First-principles data

1. the gas-phase dissociative ionization e⁻ + Rh(EtCp)(CO)2 → Rh(CO)2⁺ + EtCp + 2 e⁻: B2GP-PLYP-D3(BJ)//ωB97X-D3(BJ) (remark: not checked against measurements; a ground state's spin is unsure) thermochemical threshold energy at 0 K 12.11 eV
2. dissociation of an isolated AsO$_{2}$Br molecule into AsO$_{2}$ and Br⁻ upon capture of a free electron: r2SCAN-D4//ωB97X-D3(BJ) (remark: not checked against measurements) thermochemical threshold energy at 0 K -1.22 eV
3. ion-pair production in the gas phase (e + GaH(NH$_{2}$) → GaH⁺ + NH$_{2}$⁻ + e): PBE0-D3(BJ)//ωB97X-D3(BJ) (remark: not checked against measurements) thermochemical threshold energy at 0 K 10.01 eV
4. gas-phase dissociative electron attachment e⁻ + GeH2(OMe)2 → GeH(OMe)2 + H⁻: PBE0-D3(BJ)//ωB97X-D3(BJ) (remark: not checked against measurements) thermochemical threshold energy at 0 K 2.77 eV
5. polar dissociation of an isolated WO$_{2}$Cl$_{2}$ molecule to WOCl$_{2}$⁺ and O⁻ by electron impact: ωB97M-V//ωB97X-D3(BJ) (remark: not checked against measurements) thermochemical threshold energy at 0 K 14.17 eV
6. the gas-phase dissociative electron attachment e⁻ + Hguan → CH3CHNHC(N(CH3)2)NCH(CH3)2⁻ + CH3, parent molecule: N,N'-diisopropyl-N'',N''-dimethylguanidine: PBE0-D3(BJ)//ωB97X-D3(BJ) (remark: not checked against measurements) thermochemical threshold energy at 0 K 3.23 eV
7. gas-phase dissociative ionization e⁻ + TeEtF → TeF + C2H5⁺ + 2 e⁻: PBE0-D3(BJ)//ωB97X-D3(BJ) (remark: not checked against measurements) thermochemical threshold energy at 0 K 10.37 eV
8. dissociative (e,2e) ionization of gas-phase SnCl(OH) to OH⁺ and neutral SnCl: B2GP-PLYP-D3(BJ)//ωB97X-D3(BJ) (remark: not checked against measurements) thermochemical threshold energy at 0 K 16.93 eV
9. gas-phase ion-pair formation e⁻ + Zr(OtBu) → Zr⁺ + OtBu⁻ + e⁻: CCSD(T)//ωB97X-D3(BJ) (remark: not checked against measurements; an atom's spin-orbit lowering may be too small) thermochemical threshold energy at 0 K 9.86 eV
10. gas-phase ion-pair formation e⁻ + Me2S2 → CH3SS⁻ + CH3⁺ + e⁻, parent molecule: dimethyl disulfide: PBE0-D3(BJ)//ωB97X-D3(BJ) (remark: not checked against measurements) thermochemical threshold energy at 0 K 10.82 eV
11. gas-phase ion-pair formation e⁻ + dmae → CH2NMe2⁻ + HCHO⁺ + e⁻, parent molecule: 2-dimethylaminoethoxyl radical: ωB97M-V//ωB97X-D3(BJ) (remark: not checked against measurements) thermochemical threshold energy at 0 K 11.26 eV
12. gas-phase dissociative ionization e⁻ + Zr(MeCp)Me(OMe) → Zr(MeCp)(OMe)⁺ + CH3 + 2 e⁻: ωB97M-V//ωB97X-D3(BJ) (remark: not checked against measurements) thermochemical threshold energy at 0 K 8.56 eV
13. gas-phase dissociative ionization e⁻ + SiMeBr → SiMe⁺ + Br + 2 e⁻: B2GP-PLYP-D3(BJ)//ωB97X-D3(BJ) (remark: not checked against measurements) thermochemical threshold energy at 0 K 10.76 eV
14. the gas-phase dissociative ionization e⁻ + AuMe → Au⁺ + CH3 + 2 e⁻: r2SCAN-D4//ωB97X-D3(BJ) (remark: not checked against measurements) thermochemical threshold energy at 0 K 12.30 eV
15. the gas-phase dissociative electron attachment e⁻ + InClBr2 → InClBr⁻ + Br: r2SCAN-D4//ωB97X-D3(BJ) (remark: not checked against measurements) thermochemical threshold energy at 0 K -0.06 eV
16. dissociative ionization of gaseous HfF by electron impact to form Hf⁺ + F + 2 e⁻: B2GP-PLYP-D3(BJ)//ωB97X-D3(BJ) (remark: not checked against measurements; includes a large, rough spin-orbit shift; an atom's spin-orbit lowering may be too small) thermochemical threshold energy at 0 K 13.37 eV